Computed values

Formula, System, Theory, Remark, ¹⁷O C_Q [MHz]
amorphous InGaZnO4 (cooled at 270 K/ps), "O atom (bonded to 1 In, 1 Ga and 2 Zn; 3.59 Å from the defect) at an O vacancy (charge +2; the missing O was bonded to 1 In and 2 Ga; nearest metals Ga at 2.1 Å, In at 2.2 Å, Ga at 2.4 Å, Zn at 3.0 Å and Ga at 3.0 Å)", HSE06 on r²SCAN geometries, such values missed their lab check; a learned potential made the glass; includes a lasting rearrangement of the glass, -2.89
"amorphous multicomponent oxide with In, Ga and Zn cations in a mole ratio of 2:3:1", "O atom (bonded to 1 In and 2 Ga; to 2 In and 1 Ga without the defect; 3.11 Å from the defect) at an O vacancy holding one H (charge +1; as H on metal; the missing O was bonded to 1 In, 2 Ga and 1 Zn; nearest metals Ga at 2.0 Å, Ga at 2.2 Å, Zn at 2.2 Å, In at 2.6 Å and Ga at 2.9 Å)", LAK on r²SCAN geometries, such values missed their lab check; a learned potential made the glass; includes a lasting rearrangement of the glass, 4.64